First-principles data

compound	symmetry	functional	result
CdSb2	I4122	r²SCAN+rVV10 and r²SCAN	second-order elastic constant C11 41.3 GPa; second-order elastic constant C12 33.7 GPa; second-order elastic constant C13 28.7 GPa; second-order elastic constant C33 67.2 GPa; second-order elastic constant C44 26.4 GPa; second-order elastic constant C66 28.6 GPa
B3 magnesium selenide	-	r²SCAN+rVV10 and r²SCAN	second-order elastic constant C11 63.6 GPa; second-order elastic constant C12 44.6 GPa; second-order elastic constant C44 25.7 GPa
niobium oxide trifluoride (NbOF3)	No. 19	r2SCAN	second-order elastic constant C11 50.4 GPa; second-order elastic constant C12 21.8 GPa; second-order elastic constant C13 11.5 GPa; second-order elastic constant C22 76.7 GPa; second-order elastic constant C23 27.7 GPa; second-order elastic constant C33 73.9 GPa
CaMg2CrN4	No. 31	r2SCAN	second-order elastic constant C44 46.1 GPa; second-order elastic constant C55 72.5 GPa; second-order elastic constant C66 65.4 GPa
SrMg2Ga2N4	No. 8	r2SCAN	second-order elastic constant C11 209 GPa; second-order elastic constant C12 68.5 GPa; second-order elastic constant C13 103 GPa; second-order elastic constant C22 265 GPa; second-order elastic constant C23 70.8 GPa; second-order elastic constant C33 209 GPa
afwillite (Ca3Si2O6(OH)2·2H2O)	-	r2SCAN	second-order elastic constant C44 24.9 GPa; second-order elastic constant C55 26.9 GPa; second-order elastic constant C66 39.1 GPa; second-order elastic constant C15 9.2 GPa; second-order elastic constant C25 8.6 GPa; second-order elastic constant C35 3.1 GPa
melilite-type Ba2ZnGe2O7	-	r2SCAN	second-order elastic constant C11 131 GPa; second-order elastic constant C12 66.8 GPa; second-order elastic constant C13 58.1 GPa; second-order elastic constant C33 127 GPa; second-order elastic constant C44 35.3 GPa; second-order elastic constant C66 41.7 GPa
SrAu2SiSe4	No. 23	r²SCAN+rVV10 and r²SCAN	second-order elastic constant C44 6.6 GPa; second-order elastic constant C55 15.8 GPa; second-order elastic constant C66 8.5 GPa
MnGa2Se4	I-42m	r²SCAN and PBEsol+U	second-order elastic constant C11 64.3 GPa; second-order elastic constant C12 45.2 GPa; second-order elastic constant C13 26.9 GPa; second-order elastic constant C33 54.5 GPa; second-order elastic constant C44 23.2 GPa; second-order elastic constant C66 43.7 GPa
silicon monotelluride (SiTe)	No. 36	r²SCAN+rVV10 and r²SCAN	second-order elastic constant C44 9.8 GPa; second-order elastic constant C55 9.3 GPa; second-order elastic constant C66 25.4 GPa
lithium trihydrogen selenite (Li(H2SeO3)(HSeO3))	No. 7	r2SCAN	second-order elastic constant C46 0.0 GPa
LaBSe3	No. 33	r2SCAN	second-order elastic constant C44 33.1 GPa; second-order elastic constant C55 28.5 GPa; second-order elastic constant C66 22.0 GPa
KVP2S7	No. 5	r²SCAN and HSE06	second-order elastic constant C11 77.3 GPa; second-order elastic constant C12 14.2 GPa; second-order elastic constant C13 8.1 GPa; second-order elastic constant C22 50.1 GPa; second-order elastic constant C23 5.3 GPa; second-order elastic constant C33 23.0 GPa
indium orthotantalate (InTaO4)	No. 30	r2SCAN	second-order elastic constant C44 74.2 GPa; second-order elastic constant C55 62.6 GPa; second-order elastic constant C66 99.0 GPa
BaLuFe4O7	P21	r²SCAN+U and HSE06	second-order elastic constant C11 158 GPa; second-order elastic constant C12 110 GPa; second-order elastic constant C13 78.0 GPa; second-order elastic constant C22 183 GPa; second-order elastic constant C23 105 GPa; second-order elastic constant C33 172 GPa
α-diboron trioxide	No. 152	r2SCAN	second-order elastic constant C11 171 GPa; second-order elastic constant C12 45.6 GPa; second-order elastic constant C13 10.8 GPa; second-order elastic constant C33 57.1 GPa; second-order elastic constant C44 47.1 GPa; second-order elastic constant C14 -13.7 GPa
Hf2(PO4)2(SO4)	No. 9	r2SCAN	second-order elastic constant C11 181 GPa; second-order elastic constant C12 93.0 GPa; second-order elastic constant C13 69.9 GPa; second-order elastic constant C22 186 GPa; second-order elastic constant C23 71.0 GPa; second-order elastic constant C33 64.9 GPa
AgCrP2Se6	No. 5	r²SCAN+rVV10 and PBEsol+U	second-order elastic constant C44 7.3 GPa; second-order elastic constant C55 7.7 GPa; second-order elastic constant C66 28.5 GPa; second-order elastic constant C15 0.0 GPa; second-order elastic constant C25 -0.6 GPa; second-order elastic constant C35 -0.2 GPa
ordered Sc0.125Ga0.875N	No. 8	r2SCAN	second-order elastic constant C11 337 GPa; second-order elastic constant C12 110 GPa; second-order elastic constant C13 109 GPa; second-order elastic constant C22 323 GPa; second-order elastic constant C23 132 GPa; second-order elastic constant C33 326 GPa
AgB4O6F	No. 5	r2SCAN	second-order elastic constant C11 139 GPa; second-order elastic constant C12 45.0 GPa; second-order elastic constant C13 13.4 GPa; second-order elastic constant C22 167 GPa; second-order elastic constant C23 12.1 GPa; second-order elastic constant C33 31.8 GPa
Li2CdSnS4	Pmn21	r2SCAN	second-order elastic constant C11 76.3 GPa; second-order elastic constant C12 29.6 GPa; second-order elastic constant C13 25.4 GPa; second-order elastic constant C22 54.5 GPa; second-order elastic constant C23 23.7 GPa; second-order elastic constant C33 71.3 GPa
Ba2SnOF6	No. 9	r2SCAN	second-order elastic constant C44 30.7 GPa; second-order elastic constant C55 31.6 GPa; second-order elastic constant C66 30.1 GPa; second-order elastic constant C15 -16.0 GPa; second-order elastic constant C25 6.4 GPa; second-order elastic constant C35 -17.1 GPa
CuAuIn2S4	No. 42	r2SCAN	second-order elastic constant C44 27.2 GPa; second-order elastic constant C55 20.7 GPa; second-order elastic constant C66 7.2 GPa
Na2S4O6·2H2O	C2	r2SCAN	second-order elastic constant C46 0.7 GPa
wurtzite-derived cadmium germanium nitride	-	r2SCAN	second-order elastic constant C11 253 GPa; second-order elastic constant C12 126 GPa; second-order elastic constant C13 85.1 GPa; second-order elastic constant C22 267 GPa; second-order elastic constant C23 113 GPa; second-order elastic constant C33 302 GPa
MgGa2S4	I-4	r2SCAN	second-order elastic constant C16 -2.7 GPa
Mg2AlSbO6	No. 146	r2SCAN	second-order elastic constant C11 361 GPa; second-order elastic constant C12 127 GPa; second-order elastic constant C13 109 GPa; second-order elastic constant C33 338 GPa; second-order elastic constant C44 114 GPa; second-order elastic constant C14 10.6 GPa
Cu2ZnSnS4	I-42m	r2SCAN	second-order elastic constant C11 103 GPa; second-order elastic constant C12 66.6 GPa; second-order elastic constant C13 64.1 GPa; second-order elastic constant C33 104 GPa; second-order elastic constant C44 43.9 GPa; second-order elastic constant C66 46.7 GPa
Sc2Zr8O19	No. 115	r2SCAN	second-order elastic constant C11 366 GPa; second-order elastic constant C12 227 GPa; second-order elastic constant C13 87.4 GPa; second-order elastic constant C33 349 GPa; second-order elastic constant C44 43.0 GPa; second-order elastic constant C66 182 GPa
InSbSe	No. 8	r²SCAN+rVV10 and r²SCAN	second-order elastic constant C11 26.4 GPa; second-order elastic constant C12 10.3 GPa; second-order elastic constant C13 12.6 GPa; second-order elastic constant C22 66.7 GPa; second-order elastic constant C23 15.0 GPa; second-order elastic constant C33 37.1 GPa
TlSmP2Se6	No. 4	r²SCAN+rVV10 and r²SCAN	second-order elastic constant C11 54.8 GPa; second-order elastic constant C12 21.7 GPa; second-order elastic constant C13 19.6 GPa; second-order elastic constant C22 45.8 GPa; second-order elastic constant C23 22.9 GPa; second-order elastic constant C33 37.7 GPa
Ag3InAl2Se6	No. 82	r²SCAN+rVV10 and r²SCAN	second-order elastic constant C11 74.9 GPa; second-order elastic constant C12 52.8 GPa; second-order elastic constant C13 52.8 GPa; second-order elastic constant C33 67.0 GPa; second-order elastic constant C44 16.2 GPa; second-order elastic constant C66 22.9 GPa